{"compound": "TiV3In2", "space_group": "Amm2", "method": "AM05", "density of electronic states g(E) within roughly 0.4 eV on either side of the Fermi level [states/eV per atom]": 1.143}
{"compound": "TaWSSe3", "space_group": "P3m1", "system": "gallium-for-tungsten substitution (Ga_W) (next to 6 Se), on 1 of 6 sublattice sites", "method": "r2SCAN+D3(BJ)", "density of electronic states g(E) within roughly 0.4 eV on either side of the Fermi level [states/eV per atom]": 0.481}
{"compound": "TiSn2PtSe8", "space_group": "P1", "method": "GAM", "density of electronic states g(E) within roughly 0.4 eV on either side of the Fermi level [states/eV per atom]": 0.338}
{"compound": "W2RuCuAl4", "space_group": "Pmm2", "system": "neutral copper on the tungsten site (Cu_W) (12-fold site), periodic cell with 32 atoms", "method": "v2-sregTM", "density of electronic states g(E) within roughly 0.4 eV on either side of the Fermi level [states/eV per atom]": 0.495}
{"compound": "Au6Si", "space_group": "P4/mmm", "system": "neutral vacancy on the gold sublattice (V_Au) (site 2 of 3), periodic cell with 28 atoms", "method": "r2SCAN+D4", "density of electronic states g(E) within roughly 0.4 eV on either side of the Fermi level [states/eV per atom]": 0.309}
{"compound": "Ta2Nb5Co6", "space_group": "R-3m", "method": "HSE", "density of electronic states g(E) within roughly 0.4 eV on either side of the Fermi level [states/eV per atom]": 0.711}
{"compound": "Sr2CaPt6PdB2", "space_group": "C2/m", "method": "SOGGA", "density of electronic states g(E) within roughly 0.4 eV on either side of the Fermi level [states/eV per atom]": 0.247}
{"compound": "Ti4N2PSb", "space_group": "P-6m2", "method": "HSE", "density of electronic states g(E) within roughly 0.4 eV on either side of the Fermi level [states/eV per atom]": 0.406}
{"compound": "Cr4ZnC2P", "space_group": "P-6m2", "method": "DFT-LDA", "density of electronic states g(E) within roughly 0.4 eV on either side of the Fermi level [states/eV per atom]": 0.925}
{"compound": "Mg4IrPtAl2", "space_group": "P-6m2", "system": "Ag substituting for Pt, 1 in 4", "method": "r²SCAN", "density of electronic states g(E) within roughly 0.4 eV on either side of the Fermi level [states/eV per atom]": 0.385}
{"compound": "YFe2GeP", "space_group": "I4mm", "method": "LAK", "density of electronic states g(E) within roughly 0.4 eV on either side of the Fermi level [states/eV per atom]": 0.584}
{"compound": "FeCoAl", "space_group": "P3m1", "method": "MS-PBEl", "density of electronic states g(E) within roughly 0.4 eV on either side of the Fermi level [states/eV per atom]": 0.631, "spin polarization near EF [%]": -18.58, "largest on-site spin moment [μ_B]": 2.644}
{"compound": "PtTe", "space_group": "R-3m", "system": "calcium-for-platinum substitution (Ca_Pt), 3.85% Ca doping", "method": "rVV10", "density of electronic states g(E) within roughly 0.4 eV on either side of the Fermi level [states/eV per atom]": 0.526}
{"compound": "TaW8Mo3", "space_group": "C2/m", "method": "GGA-PBEsol", "density of electronic states g(E) within roughly 0.4 eV on either side of the Fermi level [states/eV per atom]": 0.488}
{"compound": "Y2Ir3Ga", "space_group": "P63/mmc", "method": "OFR2", "density of electronic states g(E) within roughly 0.4 eV on either side of the Fermi level [states/eV per atom]": 0.617}
{"compound": "CsCl-type YbIn", "system": "neutral helium in an interstitial position (He_i), periodic cell with 32 atoms", "method": "SG4", "remark": "doubtful", "density of electronic states g(E) within roughly 0.4 eV on either side of the Fermi level [states/eV per atom]": 0.453}